DFT results

With HSE06 on r2SCAN geometries, we obtain for a Zn atom (with a share of the trapped electrons; neighbours O at 2.13, 2.15, 2.17 and 2.18 Å; nearest metal In at 2.64 Å; 2.59 Å from the defect) at interstitial H (charge -1; as a hydroxyl; nearest metals Ga at 2.5 Å, Ga at 2.6 Å, Zn at 2.6 Å, Ga at 2.8 Å and Zn at 2.9 Å) in amorphous InGaZnO4 quenched at 270 K/ps (remark: such values missed their lab check; a learned potential made the glass; it may ionize in a larger cell; metals trap two of the electrons, and in HSE06 such forms are almost never as stable as charge +1) a quadrupole coupling C_Q of ⁶⁷Zn of 17.0 MHz and a field-gradient asymmetry η of 0.61. With RPBE//r2SCAN+rVV10, we obtain for the reaction SiMe3(NHSiMe3) → SiMe3* + NHSiMe3* (SiMe3(NHSiMe3) = hexamethyldisilazane) on bare TiN(100) slab (cell footprint 1.16 nm²) (remark: not checked against measurements) a reaction energy (from the separated reactants to the adsorbed products) of 1.17 eV. With RPBE on rescaled rev-vdW-DF2 geometries, we obtain for tin substituted for one silicon atom 2.6 Å beneath the silicon-terminated (011) surface of RhSi with the MnP-type structure (indexed with b < a < c) (remark: the same calculation in rev-vdW-DF2 missed its lab check on pure metals) a substitution energy (Sn taken from solid α-Sn, Si returned to solid Si) of 1.37 eV and a segregation energy (from the like site 4.2 Å deep, negative if this site is favored) of -0.27 eV. Calculations on the initial uptake of WCl5 with no inhibitor on bare Cu(111) versus amorphous SiO2 with 4.1 OH per nm² (precursor at 10 Pa) with transition-state theory on r2SCAN+rVV10 (no better than guessing on published processes) (remark: this method missed its lab check on sticking probabilities; first steps on ideal surfaces, not a film's selectivity; one patch of a glass that a learned potential made; the slab has a lower form; this approach missed its lab check on selectivity; uptake on Cu(111) may be too high) yield a log10 of the uptake rate on Cu(111) over that on SiO2 (250 °C) of 0.1, a log10 of the uptake rate on Cu(111) over that on SiO2 (400 °C) of 0.7 and a log10 of the uptake rate on Cu(111) over that on SiO2 (550 °C) of 1.1. Calculations on the appearance of Cl⁺ from gaseous CHClBr2 under electron impact (co-products: CHBr2 + 2 e⁻) with CCSD(T)//ωB97X-D3(BJ) yield a thermochemical threshold energy at 0 K of 16.05 eV. Calculations on the gas-phase dissociative ionization e⁻ + Ni(CO)(PMe3) → Ni(CO)⁺ + PMe3 + 2 e⁻ with PBE0-D3(BJ)//ωB97X-D3(BJ) (remark: not checked against measurements; the double hybrid and the other functionals disagree) yield a thermochemical threshold energy at 0 K of 9.29 eV. Calculations on the reaction Hf(NMe2)4 → C8H23HfN4* + H* (by C-H scission; Hf(NMe2)4 = tetrakis(dimethylamido)hafnium) at a full inhibitor layer of hexamethyldisilazane (bound by SiMe3(NHSiMe3) → Si2C6H18N* + ½ H2; 1.9 per nm²), less one molecule per cell, on clean ruthenium (0001) surface (cell footprint 1.57 nm²) with r2SCAN+rVV10 (remark: not checked against measurements; other bonds change too) yield a transition-state energy (relative to the separated reactants) of -2.25 eV, a shift of the transition-state energy by the inhibitor (inhibited less uninhibited surface, each at its best site) of 1.32 eV and a reaction energy (from the separated reactants to the adsorbed products) of -3.15 eV. With r2SCAN + spin-orbit coupling + Boltzmann transport, we obtain for rock-salt YS (Fm-3m) (remark: the same calculation in r2SCAN missed its lab check; the mean free path is too short for Boltzmann transport to be reliable) a phonon-limited resistivity at 295 K of 23.7 μΩ cm, a phonon-limited resistivity at 373 K of 30.3 μΩ cm and a phonon-limited resistivity at 673 K of 54.6 μΩ cm. Calculations on the recoil ejection of Cl from the surface of Si0.5Ge0.5(100)-(2×1), with one Cl on each dimer atom (kick 25° from the outward normal at a random open azimuth to the Cl atom, which has 1 Cl-Ge bond to the surface and is outermost, 1.22 nm² cell at 0 K) with RPBE on r2SCAN geometries (remark: not checked against measurements) yield a frozen-atom removal energy (to take neutral Cl far away with every atom frozen) of 3.27 eV. With optB88-vdW//rev-vdW-DF2, we obtain for the dissociation of Al(acac)I2* into AlI2* and acac* on Al/Ir-terminated IrAl(110) (acac: acetylacetonate) (remark: this method puts whole depositions too far uphill) a reaction energy (each species adsorbed separately) of 0.72 eV. Calculations on substitutional copper on the boron site in c-BP with HSE06 hybrid DFT (remark: this method missed its lab check) yield a highest stable charge of 1 e and a lowest stable charge of -2 e. With transition-state theory on RPBE//r2SCAN+rVV10, we obtain for the reaction O-Ta(NMe2)4* + H → O-Ta(NMe2)3* + HNMe2 (ligand's removal by a hydrogen atom; following O-H* + Ta(NMe2)5 → O-Ta(NMe2)4* + HNMe2; the grafted Ta is bonded to one O of the surface) on α-cristobalite SiO2(101) with single silanols (one OH per surface Si) at 4.9 per nm² (cell cross-section 1.63 nm² parallel to the surface) (remark: not checked against measurements; an electron probably moves on adsorption; the surface has already gained unpaired spins) a log10 of the rate constant of crossing the barrier in s⁻¹ (from the adsorbed state, 100 °C) of 8.4, a log10 of the rate constant of crossing the barrier in s⁻¹ (from the adsorbed state, 200 °C) of 9.5, a log10 of the rate constant of crossing the barrier in s⁻¹ (from the adsorbed state, 300 °C) of 10.2 and a log10 of the rate constant of crossing the barrier in s⁻¹ (from the adsorbed state, 400 °C) of 10.6. With transition-state theory on optB88-vdW//r2SCAN+rVV10, we obtain for bis(2,4-dimethylpentadienyl)ruthenium adsorbed on a full inhibitor layer of acetylacetone (enol) (bound by Hacac + NH2* → C5H7O2* + NH3; 3.4 per nm²), less one molecule per cell, on amorphous Si3N4 with surface densities of 4.3 NH2 and 4.3 NH per nm² (1.16 nm² supercell, gas pressure 10 Pa) (remark: not checked against measurements; one patch of a glass that a learned potential made; the slab has a lower form; with estimated vibrations) a log10 of the equilibrium fractional coverage by the intact molecule, ignoring reactions (250 °C) of -4.6. Calculations on the gas-phase dissociation CuCl(PMe3)⁺ → Cu(PMe3) + Cl⁺ with ωB97M-V//ωB97X-D3(BJ) (remark: not checked against measurements; the double hybrid and the other functionals disagree) yield a dissociation energy at 0 K of 9.67 eV. Calculations on V_O in polar orthorhombic HfO2 (Pca21) (charge -1, spin 1/2, on the O site with 4 Hf at a mean 2.18 Å, about C1 symmetry, nucleus: Hf with 7 O at 2.03 to 2.26 Å, 5.86 Å from the atom with the most spin) with PBEsol on HSE06 geometries (remark: the electron may be partly the host's own) yield a net spin on the atom (in its Voronoi cell) of 0.004 electrons. With r2SCAN meta-GGA, we obtain for an extra Ru atom in silicon-rich hydrogenated amorphous silicon nitride (SiN:H) with 13% H (charge 0, mean over cells) (remark: the glass is a bond-switching model) a net spin moment (at the start of migration) of 0 μB, a distance from Ru to its nearest atom (at the start of migration) of 1.64 Å and a strain energy of the glass (at the start of migration) of 4.41 eV. With PBEsol ΔSCF on r2SCAN geometries, we obtain for the V_B–H_i complex in cubic BN (charge -2, atom: B with 4 N at 1.48 to 1.61 Å, 2.5 Å from the defect) (remark: such values missed their lab check, which had only other elements) a core-level B 1s binding-energy shift (relative to the perfect crystal) of -1.70 eV. With PBE0-D3(BJ)/SMD//B3LYP-D4, we obtain for the aqueous cleavage of the Si-O bond of Si(OH)-O at a bridgehead of the cage Si(OSiH2O)3SiH (a cluster model of SiO2) by OH⁻ (3 further explicit waters, etchant at 1 mol/L, associative path) (remark: this method missed its lab check) a Gibbs energy of the reactant complex relative to the separated reactants (25 °C) of -15.7 kJ/mol, a Gibbs energy of the first transition state relative to the separated reactants (Si-O forms and 2 H transfers, 25 °C) of 49.1 kJ/mol, a Gibbs energy of the intermediate relative to the separated reactants (adduct, 25 °C) of 9.9 kJ/mol, a Gibbs energy of the second transition state relative to the separated reactants (Si-O breaks, 25 °C) of 27.2 kJ/mol and a Gibbs energy of the product complex relative to the separated reactants (25 °C) of -27.4 kJ/mol. Calculations on a Si atom (in C3H9Si; bonded to 3 C, and to Ge of the surface) of the adsorbed product of the step SiMe3(NMe2) → SiMe3* + NMe2* on Ge(100)-p(2×2) (clean, buckled dimers) (areal coverage of 0.78 per square nanometer) with PBEsol ΔSCF on r2SCAN+rVV10 geometries (remark: its lab check passed, but had no case like this; the product may have lower forms) yield a core-level Si 2p3/2 binding energy (from the vacuum level of the adsorbate-free surface, calibrated to one measured line) of 104.72 eV. With TASK on r2SCAN geometries, we obtain for InAs (F-43m) with Si on 6.25% of the In sites (1.1×10²¹ cm⁻³) (periodic array of neutral dopants, at the undoped r2SCAN+rVV10 lattice, no spin-orbit coupling) (remark: not checked against measurements) a number of free electrons per dopant of 1. With r2SCAN with HSE06 band edges, we obtain for Pb_Zr in ferroelectric orthorhombic ZrO2 (remark: spin-orbit coupling matters here, and is left out; the host's gap may be too narrow; the carriers probably lie mostly on the host's atoms) a transition level above valence band (0/-2) of 2.95 eV and a transition level below conduction band (0/-2) of 2.55 eV. With HSE06 hybrid DFT, we obtain for W_Al in AlN (global-minimum configuration found for each charge state) (remark: not checked against measurements) a lowest principal value of the elastic dipole (positive if it expands the crystal) (charge +3, Fermi level at the valence band top) of 1.2 eV, a middle principal value of the elastic dipole (positive if it expands the crystal) (charge +3, Fermi level at the valence band top) of 1.2 eV and a highest principal value of the elastic dipole (positive if it expands the crystal) (charge +3, Fermi level at the valence band top) of 22.7 eV. With r2SCAN meta-GGA, we obtain for Al on Cu's site in amorphous Cu50Zr50 (mean over sites) (remark: not checked against measurements; a learned potential made the glass; only 1 site gave a value; sites were chosen for an easy hop of the host's atom) a binding energy to a neighbouring Cu vacancy (positive if they attract) of 0.03 eV. With r2SCAN+rVV10, we obtain for B2H6 on the bare In2O3(111) surface, bixbyite structure (undissociated, 0.56 molecules/nm²) (remark: not checked against measurements; at best metastable, as a reacted form is lower in r2SCAN+rVV10) an adsorption energy (negative if bound) of -0.61 eV.